DFT results

LAK on r2SCAN geometries gives an O atom (bonded to 3 In; to 4 In without the defect; 2.79 Å from the defect) at an O vacancy (charge +2; the missing O was bonded to 3 In; nearest metals In at 2.2 Å, In at 2.4 Å, In at 2.6 Å, In at 3.2 Å and In at 3.6 Å) in amorphous-phase In2O3 (remark: such values missed their lab check; a learned potential made the glass) a ¹⁷O C_Q of 5.07 MHz.